{"compound": "zinc diphosphide", "space_group": "I4_122", "method": "DFT-PBEsol", "lowest optical phonon at the zone centre (negative if imaginary) [cm⁻¹]": 93.74}
{"compound": "ZnAuZr2", "space_group": "P4/mmm", "method": "SevenNet-0 (machine-learned potential)", "lowest optical phonon at the zone centre (negative if imaginary) [cm⁻¹]": 80.53}
{"compound": "ordered AlAs0.875Sb0.125", "space_group": "P-4m2", "method": "PET-OMat-S+D3(BJ) (machine-learned potential)", "lowest optical phonon at the zone centre (negative if imaginary) [cm⁻¹]": 71.20, "mean lattice thermal conductivity at 300 K [W/(m K)]": 40.59, "lattice thermal conductivity across the c axis at 300 K [W/(m K)]": 41.67, "lattice thermal conductivity along the c axis at 300 K [W/(m K)]": 38.42, "mean lattice thermal conductivity at 300 K with a single isotope of each element [W/(m K)]": 40.92}
{"compound": "CdSrBa2S4", "space_group": "Cmmm", "method": "DFT-PBEsol", "lowest optical phonon at the zone centre (negative if imaginary) [cm⁻¹]": -59.70}
{"compound": "MgSrSb", "space_group": "I4/mmm", "method": "DFT-r2SCAN", "lowest optical phonon at the zone centre (negative if imaginary) [cm⁻¹]": 64.86}
{"compound": "Mg2CaBN3", "space_group": "P63/mmc", "system": "-1.5% biaxial strain in the (0001) plane", "method": "SOGGA", "lowest optical phonon at the zone centre (negative if imaginary) [cm⁻¹]": 44.95}
{"compound": "Cu2AgRh", "space_group": "Pmm2", "method": "DFT-PBEsol", "lowest optical phonon at the zone centre (negative if imaginary) [cm⁻¹]": 81.75, "electron-phonon coupling constant λ": 0.271, "electrons' mean free path at 300 K [nm]": 8.512}
{"compound": "MnCu4Se4", "space_group": "I-42m", "system": "P = 4 GPa", "method": "DFT-PBEsol", "lowest optical phonon at the zone centre (negative if imaginary) [cm⁻¹]": 58.10}